Simulation summary

[DD-PBE0] F on O's site in amorphous In-Ga-Zn oxide (In:Ga:Zn = 2:3:1), at an O site originally bonded to Ga at 1.91 Å, Zn at 1.95 Å, Zn at 1.98 Å, In at 2.20 Å (remark: a learned potential made the glass; not checked against measurements; one site in one model; a lower form of another sort isn't counted): Fermi level, counted upwards from the conduction band minimum, at which the ion takes two electrons and parts into a neutral O vacancy and a distant ion (charge +1) = -0.21 eV
[r2SCAN] F occupying the oxygen site in amorphous 10:1:1 In-Ga-Zn oxide, at an O site originally bonded to Ga at 1.86 Å, In at 2.18 Å, In at 2.24 Å, In at 2.28 Å (remark: a learned potential made the glass; not checked against measurements; one site in one model; includes a lasting rearrangement of the glass): Fermi level, counted upwards from the conduction band minimum, at which the ion takes two electrons and parts into a neutral O vacancy and a distant ion (charge +1) = 0.94 eV
[r2SCAN] F occupying the oxygen site in amorphous 1:4:1 In-Ga-Zn oxide, at an O site originally bonded to Ga at 1.82 Å, Ga at 2.03 Å, Ga at 2.18 Å, In at 2.34 Å (remark: a learned potential made the glass; not checked against measurements; one site in one model): Fermi level, counted upwards from the conduction band minimum, at which the ion takes two electrons and parts into a neutral O vacancy and a distant ion (charge +1) = 0.36 eV
[DD-PBE0] Cl-for-O substitution in amorphous Ga-Zn oxide with 1 Ga to every 2 Zn, mean over sites (remark: a learned potential made the glass; not checked against measurements): Fermi level, counted upwards from the conduction band minimum, at which the ion takes two electrons and parts into a neutral O vacancy and a distant ion (charge +1) = -0.46 eV
[r2SCAN] F occupying the oxygen site in amorphous 1:1:2 In-Ga-Zn oxide, at an O site originally bonded to Zn at 1.92 Å, Zn at 1.95 Å, In at 2.11 Å (remark: a learned potential made the glass; not checked against measurements; one site in one model): Fermi level, counted upwards from the conduction band minimum, at which the ion takes two electrons and parts into a neutral O vacancy and a distant ion (charge +1) = 0.37 eV
[r2SCAN] F occupying the oxygen site in amorphous 1:2:1 In-Ga-Zn oxide, at an O site originally bonded to Zn at 1.93 Å, Zn at 1.94 Å, Zn at 2.01 Å, Ga at 2.02 Å (remark: a learned potential made the glass; not checked against measurements; one site in one model): Fermi level, counted upwards from the conduction band minimum, at which the ion takes two electrons and parts into a neutral O vacancy and a distant ion (charge +1) = 0.88 eV
[HSE06 (relaxed in HSE06)] Cl_O defect in amorphous InGaZnO4, at an O site originally bonded to Ga at 1.89 Å, Ga at 1.89 Å, In at 2.20 Å (remark: a learned potential made the glass; not checked against measurements; one site in one model): Fermi level, counted upwards from the conduction band minimum, at which the ion takes two electrons and parts into a neutral O vacancy and a distant ion (charge +1) = 0.19 eV
[DD-PBE0] F on O's site in amorphous In-Zn oxide (In:Zn = 1:5), at an O site originally bonded to Zn at 1.95 Å, Zn at 1.96 Å, Zn at 1.96 Å, Zn at 2.01 Å (remark: a learned potential made the glass; not checked against measurements; one site in one model): Fermi level, counted upwards from the conduction band minimum, at which the ion takes two electrons and parts into a neutral O vacancy and a distant ion (charge +1) = 0.30 eV
[DD-PBE0] F occupying the oxygen site in amorphous 2:1:3 In-Ga-Zn oxide, at an O site originally bonded to Zn at 1.89 Å, In at 2.05 Å, In at 2.12 Å (remark: a learned potential made the glass; not checked against measurements; one site in one model): Fermi level, counted upwards from the conduction band minimum, at which the ion takes two electrons and parts into a neutral O vacancy and a distant ion (charge +1) = 0.65 eV
[r2SCAN] F occupying the oxygen site in amorphous 1:3:6 In-Ga-Zn oxide, at an O site originally bonded to Ga at 1.87 Å, Ga at 1.95 Å, Zn at 1.99 Å, Zn at 2.33 Å (remark: a learned potential made the glass; not checked against measurements; one site in one model): Fermi level, counted upwards from the conduction band minimum, at which the ion takes two electrons and parts into a neutral O vacancy and a distant ion (charge +1) = 0.62 eV